When Mg8Ca13Te7O42 (Cm) is calculated with DFT (r2SCAN), the volume is 11.6 Å³/atom.

When PdNa2O2 (Immm) (gap: G0W0) is calculated with the Bethe-Salpeter equation (on r2SCAN's bands), the binding energy of the lowest singlet exciton by the Bethe-Salpeter equation is 1.811 eV, the separation of the first bright exciton from the lowest singlet is 1086 meV, the separation of the lowest singlet from the first that isn't dark is 940 meV, the total oscillator strength of the first bright exciton is 0.57 per nm³, the best-polarised oscillator strength of the first bright exciton is 1.7 per nm³ and the height of the lowest singlet exciton above the lowest triplet is 527.5 meV.